Simulation summary

Within r2SCAN meta-GGA, orthorhombic Ti3Mo2Mn4Al3C6 (space group Cmcm) is found to have a volume per atom of 11 Å³ per atom. Within r2SCAN+rVV10, monoclinic CoSiTe4 (space group P2_1) is found to have a ΔH_f of -0.1 eV atom⁻¹.